Computed values

crystal  theory  result
adsorbed CCOH on the Al/Cu-terminated (001) facet of the η2 phase of CuAl (lattice parameters a > c > b)  rev-vdW-DF2  shortest adsorbate-to-substrate C–Al bond distance 1.94 Å; shortest adsorbate-to-substrate C–Cu bond distance 1.99 Å; shortest adsorbate-to-substrate O–Al bond distance 1.92 Å; r(C–C) within the adsorbate 1.36 Å; C–O bond length in the adsorbate 1.53 Å; O–H bond length in the adsorbate 0.99 Å
adsorbed CH$_3$CCH on Al-terminated Ni$_2$Al$_3$(10$\bar{1}$1)  rev-vdW-DF2  shortest adsorbate-to-substrate C–Al bond distance 2.01 Å; largest C-H bond length inside the adsorbate 1.11 Å; length of the longest C-C bond within the adsorbed species 1.52 Å
CH$_2$OH on the (101) face of Al/Cu-terminated θ-CuAl$_2$  rev-vdW-DF2  shortest adsorbate-to-substrate C–Al bond distance 2.04 Å; shortest adsorbate-to-substrate O–Al bond distance 2.01 Å; C–H bond length in the adsorbate 1.10 Å; C–O bond length in the adsorbate 1.50 Å; O–H bond length in the adsorbate 0.99 Å